Calculations on HfAu (P4/nmm) (on the lattice of TaAu) with GGA-PBEsol yield an electronic density of states near the Fermi level (within about 0.2 eV) of 0.612 states/eV per atom.